Simulation summary

Formula & Space group & Case & Method & Remark & Result & experimental value \\
\hline
ruthenium vanadium oxide (RuVO$_{4}$) & P2$_{1}$/c, no. 14 & - & r2SCAN meta-GGA & - & computed bandgap energy 0.00 eV & - \\
FeW intermetallic & Pm$\bar{3}$m, no. 221 & - & DFT (PBEsol) & - & average DOS within approximately ±0.4 eV of the Fermi level 0.970 states/eV per atom; spin polarisation near the Fermi level 42.82 %; maximum local spin moment 1.689 μB; ħω_p (directional average) 5.800 eV; direction-averaged ρλ 6.459 10⁻¹⁶ Ω m²; mixing energy relative to W and Fe in the Im$\bar{3}$m structure 168.0 meV atom⁻¹ & - \\
SeO3 & C2/m & - & PBE+D3(BJ) & - & density 4.345 g/cm3; ⟨d$_{NN}$⟩ 1.841 Å; cell parameter a 4.814 Å; b-axis length 8.334 Å; length of lattice vector c 5.086 Å; lattice angle β of the conventional cell 107.9 ° & SeO3 (P-421c): density = 3.44 g/cm³ \\
lithium copper fluoride (LiCu$_{2}$F$_{5}$) & Cmcm, no. 63 & (001) facet, 14.6 Å thick film & PET-OMat-S (machine-learned potential) & - & surface formation energy 0.29 J m⁻² & - \\
MgGeO$_{3}$ & P1, no. 1 & neutral vacant Mg site (Va$_\text{Mg}$) (6-fold site), supercell size: 30 atoms & DFT (PBE) & - & cell spin magnetic moment 2 μB; maximum local spin moment 0.504 μB & - \\
tantalum nitride (TaN) & P$\bar{3}$m1, no. 164 & C replacing N (C$_\text{N}$), -1.5% biaxial strain in the (0001) plane, 1/18 doping & DFT (PBEsol) & - & average DOS within approximately ±0.4 eV of the Fermi level 0.220 states/eV per atom & - \\
manganese platinum sulfide (MnPtS$_{4}$) & P2/m, no. 10 & - & rev-vdW-DF2 & - & mean atomic volume 17.8 Å^3/atom & - \\
magnesium tin sulfide (MgSnS$_{2}$) & P4/mmm, no. 123 & - & PET-OMAD-S (machine-learned potential) & - & mean atomic volume 20.9 Å^3/atom & - \\
TiSiC$_{2}$(11$\bar{2}$0) & P6$_{3}$mc, no. 186 & 8.0 Å thick film & RPBE & doubtful: it includes the strain energy of another functional's geometry & surface formation energy 1.71 J m⁻² & - \\
ScVSi4 & F222 & (110) surface, 8.4 Å film & revPBE & doubtful: it includes the strain energy of another functional's geometry & surface formation energy 1.65 J m⁻² & - \\
AlAs & Pa-3 & (001) surface, 7.0 Å film & DFT (PBEsol) & - & electron affinity (EA) 4.00 eV & AlAs (zincblende, F-43m): electron affinity = 3.5 eV (298 K) \\
LaSiGeNbO8 & I-4m2 & - & HSE03 & - & computed bandgap energy 3.51 eV & - \\